{"compound": "Al4 Cu1 Ga1 Se8", "space_group": "P-4", "method": "r²SCAN", "shear modulus [GPa]": 28, "elastic modulus [GPa]": 69}
{"compound": "Ca5Sn3H", "space_group": "I4/mcm", "method": "r²SCAN", "calculated density [g cm⁻³]": 3.72, "decomposition energy ΔEd (compound minus competing phases) [meV per atom]": -14, "energy of cohesion [eV atom⁻¹]": 3.27, "density of states at the Fermi level [per eV per atom]": 0.64}
{"compound": "B2 O6 Sr1 Zr1", "space_group": "R-3", "method": "HSE", "calculated band-gap energy [eV]": 6.52}
{"compound": "Hf6Ni16Ge7", "space_group": "Fm-3m", "method": "r²SCAN", "energy width of the hyperbolic regime [eV]": 0.00, "CIELAB chroma C*ab": 6, "perceptual lightness L*": 78.8, "a* value": 0.00, "yellowness (b*)": 6, "smallest principal plasma frequency ħω_p [eV]": 2.20}
{"compound": "D019 Ti3Ga(0001)", "method": "GGA-PBEsol", "work function φ [eV]": 4.31}
{"compound": "F8 Li5 Mn1", "space_group": "Cmmm", "method": "r²SCAN+U", "ΔHf [eV atom⁻¹]": -3.03}
{"compound": "As3 Ga3 Ti10", "space_group": "P-62m", "method": "phonons alone in PBEsol, at 300 K", "300 K mean free path of conduction electrons [nm]": 4.0}
{"compound": "Ag2 Se2 Te1", "space_group": "C2/m", "method": "r²SCAN+rVV10", "ΔHf [eV atom⁻¹]": 0.00}